First-principles data

- AlN, Ge_{Al}–Mg_{Al} complex, charge -1, spin 1/2, about C1 symmetry: DD-PBE0 on HSE06 geometries (remark: this charge is never the stable one) net unpaired spin on all aluminum atoms combined 0.18 electrons, net unpaired spin on all germanium atoms combined 0.28 electrons, net unpaired spin on all magnesium atoms combined 0.00 electrons, net unpaired spin on all nitrogen atoms combined 0.54 electrons
- alpha-Al2O3 (R-3c), Cl on O's site next to Mg on Al's site, charge +1, spin 1/2, about C1 symmetry: HSE06 (remark: this charge is never the stable one) net unpaired spin on all aluminum atoms combined -0.02 electrons, net unpaired spin on all chlorine atoms combined 0.01 electrons, net unpaired spin on all magnesium atoms combined 0.00 electrons, net unpaired spin on all oxygen atoms combined 1.01 electrons
- hafnon (HfSiO4), Al_{Si}–Si_{Hf} complex, charge 0, spin 1/2, about C1 symmetry: r²SCAN on HSE06 geometries (remark: a lower, rearranged state exists) net unpaired spin on all aluminum atoms combined 0.00 electrons, net unpaired spin on all hafnium atoms combined 0.00 electrons, net unpaired spin on all oxygen atoms combined 1.02 electrons, net unpaired spin on all silicon atoms combined -0.01 electrons